Formula, Case, Method, Remark, Isotropic hyperfine constant A_iso of ¹¹⁵In [MHz], Smallest-magnitude principal value of the ¹¹⁵In hyperfine tensor [MHz], Principal hyperfine parameter A_ii of ¹¹⁵In (second largest in magnitude) [MHz], ¹¹⁵In A-tensor principal value (largest by absolute value) [MHz]
low-density a-InGaZnO4 (ρ = 5.24 g/cm³), "In atom (neighbours O at 2.12, 2.14, 2.16, 2.18, 2.26 and 2.42 Å; nearest metal In at 3.16 Å; 4.45 Å from the defect) at an O vacancy (charge +1; the missing O was bonded to 1 In, 1 Ga and 1 Zn; nearest metals In at 1.8 Å, Zn at 2.1 Å, Ga at 2.8 Å, In at 3.0 Å and Ga at 3.3 Å)", r2SCAN meta-GGA, not checked against measurements; a learned potential made the glass; this method's Ga and In couplings were 30 to 70% too small in two measured radicals; the isotropic part lacks core polarization; this form is never the stable one in HSE06, 84.2, 83.2, 83.6, 85.9